DFT results

With optB86b-vdW, we obtain for Al4C2Ge (space group R3m) a density of states within about 0.2 eV of the Fermi level of 0.271 states/eV per atom.
With DFT-PBE, we obtain for tetragonal In2O2Te (space group #139) (in the Bi2O2Te lattice) a density of states within about 0.2 eV of the Fermi level of 0.395 states/eV per atom.